Simulation summary

When an O atom (bonded to 2 Si at 1.63 to 1.65 Å with an angle of 121°; 3.4 Å from the defect's centre; 1.8 Å into the Si from the interface) at a Si dangling bond (backed by three Si, a model of the Pb1 centre) (charge 0; spin moment 1 μB; 1.1 Å into the Si from the interface) in a stack of Si4O5N2 on Si(001) is calculated with HSE06 ΔSCF (remark: atoms' shifts narrowly missed their lab check; one small model of the interface; the mean of any spin-split line), the ΔE_B(O 1s) relative to the same atom in the defect-free system is -0.06 eV.
When an O atom (neighbours Ga at 1.83 Å (which has 4 O), In at 2.14 Å (6 O), Zn at 2.15 Å (4 O), In at 2.59 Å (5 O)) in underdense amorphous InGaZnO4 of density 5.53 g/cm³ (quenched sample no. 7, free of defects) is calculated with HSE06 ΔSCF on r2SCAN geometries (remark: not checked against measurements; a learned potential made the glass), the O 1s BE shift vs. mean O BE of the defect-free film is 0.13 eV.